Simulation summary

alpha-GaN, silicon–vacancy defect pair (SiGa–VGa), charge +1, spin 3/2, about C1 symmetry, nucleus: Ga with 4 N at 1.93 to 1.94 Å, 1.94 Å from the atom with the most spin by r2SCAN on HSE06 geometries (remark: a state with opposed spins is lower; the ground state is unsure) → quadrupole coupling eQVzz/h of ⁶⁹Ga 9.81 MHz, net spin on the atom (in its Voronoi cell) -0.004 electrons